DFT results

1. Li2PbGeS4 [I-4], -1% biaxial strain in the (001) plane: PBEsol strain normal to the (001) plane 1.299 %
2. L10 iron platinum, +1% biaxial strain in the (001) plane: PBEsol strain normal to the (001) plane -1.046 %
3. α-stannous oxide, -2% biaxial strain in the (001) plane: rVV10 strain normal to the (001) plane 2.056 %
4. CuNi<sub>2</sub>O<sub>4</sub> [Fd-3m], +1.6% biaxial strain in the (001) plane: PBEsol (remark: doubtful) strain normal to the (001) plane -2.453 %
5. ordered PbHf<sub>0.5</sub>Ti<sub>0.5</sub>O<sub>3</sub> [I4/m], +1.6% biaxial strain in the (001) plane: PBEsol strain normal to the (001) plane -1.143 %
6. vanadium dioxide(R), +0.8% biaxial strain in the (001) plane: PBEsol strain normal to the (001) plane -0.562 %
7. LiAg<sub>3</sub> [I4/mmm], +0.5% biaxial strain in the (001) plane: PBEsol strain normal to the (001) plane -0.647 %
8. ordered Ba<sub>0.5</sub>Sr<sub>0.5</sub>HfO<sub>3</sub> [P4/mmm], -1.5% biaxial strain in the (001) plane: PBEsol strain normal to the (001) plane 0.712 %
9. MoGeSi [I4mm], -1.5% biaxial strain in the (001) plane: PBEsol strain normal to the (001) plane 0.708 %
10. Pb<sub>3</sub>Ti<sub>2</sub>SnO<sub>9</sub> [P4mm], -2.4% biaxial strain in the (001) plane: r2SCAN strain normal to the (001) plane 9.001 %
11. BiSc2InN4 [P4/mmm], -2% biaxial strain in the (001) plane: PBEsol strain normal to the (001) plane 1.311 %
12. GePbCSn [P-4m2], -0.8% biaxial strain in the (001) plane: PBE strain normal to the (001) plane 1.056 %
13. strontium stannate (SrSnO<sub>3</sub>) [P4/mbm], -0.8% biaxial strain in the (001) plane: PBE strain normal to the (001) plane 0.573 %
14. Fe<sub>2</sub>Pt<sub>3</sub>Ni<sub>3</sub> [P4mm], +2% biaxial strain in the (001) plane: PBEsol strain normal to the (001) plane -2.607 %
15. CrWVO<sub>6</sub> [P-42<sub>1</sub>m], -1.2% biaxial strain in the (001) plane: PBEsol strain normal to the (001) plane 1.087 %
16. magnesium chromite (MgCr<sub>2</sub>O<sub>4</sub>) [I4<sub>1</sub>/amd], +1% biaxial strain in the (001) plane: r2SCAN strain normal to the (001) plane -1.331 %